First-principles data

isolated slab with 12 metal-atom layers built from bulk ferroelectric Pca21 ZrO$_2$ in the (011) orientation, polar along c, both faces bare and identified by their as-cleaved polarity; r²SCAN+rVV10 (remark: not checked against measurements; the film left that phase as it relaxed, and what it became depends on the search); mean bond length in cation plane 1 from the P+ surface 2.118 Å; mean bond length in cation plane 2 from the P+ surface 2.145 Å; mean bond length in cation plane 3 from the P+ surface 2.123 Å; mean bond length in cation plane 4 from the P+ surface 2.135 Å; mean bond length in cation plane 5 from the P+ surface 2.128 Å; mean bond length in cation plane 6 from the P+ surface 2.131 Å
isolated slab with 12 metal-atom layers built from bulk ferroelectric Pca21 HfO$_2$ in the (001) orientation, polar along c, F⁻ addition (positive face) paired with O-to-F exchange (negative face), 1 of each per cell, in-plane area 26 Å²; r²SCAN+rVV10 (remark: not checked against measurements); mean bond length in cation plane 1 from the P+ surface 2.059 Å; mean bond length in cation plane 2 from the P+ surface 2.139 Å; mean bond length in cation plane 3 from the P+ surface 2.132 Å; mean bond length in cation plane 4 from the P+ surface 2.132 Å; mean bond length in cation plane 5 from the P+ surface 2.131 Å; mean bond length in cation plane 6 from the P+ surface 2.131 Å
slab model of the tetragonal Hf$_{0.5}$Zr$_{0.5}$O$_2$ (112) surface (P42/nmc, free-standing, 8 cation layers), indexing cell: 3.6 × 3.6 × 5.2 Å, cation order: alternating Hf/Zr planes, H$_2$O coverage: 2 per 37 Å² cell on each face; r²SCAN+rVV10 (remark: not checked against measurements; it may have no barrier to the lower form; only metastable); mean cation–anion bond length in cation layer 1 (numbered from the surface, average of the two faces) 2.118 Å; mean cation–anion bond length in cation layer 2 (numbered from the surface, average of the two faces) 2.118 Å; mean cation–anion bond length in cation layer 3 (numbered from the surface, average of the two faces) 2.184 Å; mean cation–anion bond length in cation layer 4 (numbered from the surface, average of the two faces) 2.147 Å